Simulation summary

crystal & space group & method & calculated band gap [eV] \\
\hline
tetragonal strontium calcium rhenium sulfide (Sr$_{2}$CaReS$_{6}$) & I4/m, #87 & DFT-PBE & 0.00 \\
cubic sodium lithium chloride (Na$_{3}$LiCl$_{4}$) & Pm-3m, #221 & GW (G₀W₀@PBE) & 8.13 \\